Within r2SCAN+U, the (11-20) surface of TiMnO3 [No. 161] is found to have a γ_surf of 1.31 J/m².
ZnCdCu4O8 [No. 82] was studied in HSEsol, where its calculated electronic band gap equals 1.86 eV.
Within r2SCAN, Sr2AlRhO6 [P63/mmc] is found to have a 555 nm reflectivity contrast between light polarizations of 0 points.
The (110) surface of AuAg2Ge2Si3P6 [No. 8] was studied in r2SCAN, where its γ_surf equals 0.67 J/m².
Within r2SCAN+U, NdCr19O48 [R3] is found to have a formation enthalpy of -1.88 eV atom⁻¹.
Bi2Hg3O6 [R-3c] was studied in r2SCAN+rVV10, where its cell volume per atom equals 20.5 Å³ per atom.
Within DD-r2SCANH with spin-orbit coupling, PbSi2O6 [No. 162] is found to have a calculated electronic band gap of 3.52 eV.
TlCuO [I4/m] (temperature: 300) was studied in Boltzmann equation in PET-MAD, on a structure that the potential relaxed and DFT didn't, where its average lattice thermal conductivity at 300 K from the Boltzmann transport equation with a machine-learned potential equals 0.71 W/(m K), its BTE-calculated κ_latt in the direction of easiest heat flow at 300 K (ML interatomic potential) equals 0.80 W/(m K), its lattice thermal conductivity along the least conductive direction at 300 K (BTE, machine-learned potential) equals 0.67 W/(m K), its κL anisotropy (max/min) at 300 K from the phonon BTE with an ML potential equals 1.20, its mean phonon thermal conductivity κph at 300 K for isotopically pure material (Boltzmann transport, machine-learned force field) equals 0.72 W/(m K) and its MLIP-BTE average phonon linewidth normalized by frequency at 300 K equals 5.57 %.
As2O5 [P41212] was studied in r2SCAN, where its phonon thermal conductivity κph in the direction where it is highest, from the Boltzmann equation with r2SCAN at 300 K equals 8.67 W/(m K).
GeAs2 [No. 26] was studied in r2SCAN, where its total magnetic moment per atom equals 0.00 μB per atom.
The (01-11) surface of TaTiYO6 [No. 143] was studied in r2SCAN, where its γ_surf equals 0.95 J/m².
Within r2SCAN, RaGeO3 [No. 194] is found to have a bulk modulus B of 90 GPa.
AlInAuAgTe4 [No. 82] was studied in r2SCAN+rVV10, where its total magnetic moment per atom equals 0.00 μB per atom.
Within r2SCAN+rVV10, BiHg4Sr4K8Sb3As4 [No. 6] is found to have a formation enthalpy of -0.73 eV atom⁻¹.
Within r2SCAN, the (0001) surface of AgScGeSe3 [R3m] is found to have a γ_surf of 0.28 J/m².
The (111) surface of GaCu3S4 [No. 17] was studied in r2SCAN, where its γ_surf equals 0.60 J/m².
Zr5ReOs4 [P4/mmm] (no spin) was studied in r2SCAN, where its mass per unit volume equals 13.25 g/cm³, its energy of cohesion equals 7.35 eV atom⁻¹ and its electronic density of states at the Fermi level N(EF) equals 0.227 per eV per atom.
Within r2SCAN+rVV10, Hg2TaNbH2S4 [P3m1] is found to have a bulk modulus B of 49 GPa.
MgSb2 [No. 98] was studied in HSE06, where its calculated lowest direct bandgap equals 1.30 eV.
Within r2SCAN, LiNiAl4As2 [R-3m] is found to have a mass per unit volume of 3.81 g/cm³, a formation energy with respect to competing phases of 17 meV atom⁻¹, an energy of cohesion of 3.88 eV atom⁻¹ and an electronic density of states at the Fermi level N(EF) of 0.15 per eV per atom.
Within a learned potential, Reuss's bound at 300 K, on a structure that the potential relaxed and DFT didn't, MoSrBa2O6 [No. 14] is found to have a Reuss-averaged bulk modulus BR at 300 K (ML potential) of 111.8 GPa.
Au2CuO4 [No. 88] was studied in r2SCAN+U, from the elastic constants, where its longitudinal elastic wave velocity of the polycrystalline aggregate equals 3.21 km/s, its vt (polycrystal) equals 1.69 km/s and its ΘD (elastic) equals 199 K.
Within r2SCAN+rVV10, Re4YSi2 [No. 65] is found to have a cell volume per atom of 16.4 Å³ per atom.
AlScTeO6 [No. 149] (temperature: 300) was studied in HSE06, where its κL,c (300 K, BTE, HSE06) equals 11.09 W/(m K).
Within r2SCAN, B27 HfB is found to have a bulk modulus B of 204 GPa.
4H-GaAs [P63mc] was studied in r2SCAN+rVV10, where its formation enthalpy equals -0.43 eV atom⁻¹. Measurements on GaAs (zincblende, F-43m) find a formation enthalpy of -0.383 eV/atom.
Within r2SCAN+rVV10, HfCdN2 [No. 122] is found to have a cell volume per atom of 15.4 Å³ per atom.
VPbO3 [No. 11] was studied in r2SCAN+U, with HSE06's ε∞, where its ε(0) equals 17.0.
The (21-30) surface of V3CrN4 [No. 187] (no spin) was studied in r2SCAN, where its γ_surf equals 3.31 J/m².
Within r2SCAN+rVV10, the (010) surface of Al2GaSb3 [No. 9] is found to have a γ_surf of 0.71 J/m².
The (001) surface of Ir5Al3Mn2Be2Se16 [No. 10] was studied in r2SCAN, where its γ_surf equals 0.69 J/m².
Cs2Te2 [Pbam] was studied in r2SCAN+rVV10, where its bulk modulus B equals 16 GPa.